Calculations on ZnIrBr₆ (#147) with SG4 (remark: doubtful: it includes the strain energy of another functional's geometry) yield an energy per atom referenced to the R3̄ atomic arrangement of -21.39 meV per atom. With SG4, we obtain for Ti₃V₃MoCo (#146) (remark: doubtful: it includes the strain energy of another functional's geometry) an energy per atom referenced to the R3̄ atomic arrangement of 14.94 meV per atom. With PET-OMat-S (machine-learned potential), we obtain for Ti₃CoS₆ (#146) (R3 atomic arrangement with 45% mixed pairs) an energy per atom referenced to the R3̄ atomic arrangement of 41.23 meV per atom. With DFT-HSE06, we obtain for MoSbF₆ (#147) (remark: not the ground state; doubtful: it includes the strain energy of another functional's geometry) an energy per atom referenced to the R3̄ atomic arrangement of 33.35 meV per atom. Calculations on cadmium hafnate (#146) (R3 atomic arrangement with 88% mixed pairs) with MACE-MPA-0 (machine-learned potential) yield an energy per atom referenced to the R3̄ atomic arrangement of 27.00 meV per atom. With DFT-r2SCAN, we obtain for MgTiCl₆ (#147) an energy per atom referenced to the R3̄ atomic arrangement of -27.20 meV per atom. Calculations on CdLa₂MnO₆ (#146) (R3 atomic arrangement with 71% mixed pairs) with r²SCAN+rVV10 (remark: doubtful: it includes the strain energy of another functional's geometry) yield an energy per atom referenced to the R3̄ atomic arrangement of 158.2 meV per atom. Calculations on InTlF₆ (#143) with SCAN+rVV10 (remark: doubtful: it includes the strain energy of another functional's geometry) yield an energy per atom referenced to the R3̄ atomic arrangement of 0.048 meV per atom. Calculations on AuAgF₆ (#143) with DFT-PBEsol (remark: doubtful: two programs disagree under PBEsol) yield an energy per atom referenced to the R3̄ atomic arrangement of 31.37 meV per atom. With SevenNet-0 (machine-learned potential), we obtain for ZnRhF6 (P3) an energy per atom referenced to the R3̄ atomic arrangement of 42.30 meV per atom. With WC, we obtain for CaBiF₆ (#143) (remark: doubtful: it includes the strain energy of another functional's geometry) an energy per atom referenced to the R3̄ atomic arrangement of 28.11 meV per atom. With AM05, we obtain for Hf₆NO (#147) (remark: doubtful: it includes the strain energy of another functional's geometry) an energy per atom referenced to the R3̄ atomic arrangement of 4.392 meV per atom.